Computed values

According to r2SCAN, TiZnSn (#38) has an E_f of -0.22 eV per atom.
At the r2SCAN+rVV10 level, Tl4Cu3Br10 (I4/mmm) shows an E_f of -0.66 eV per atom.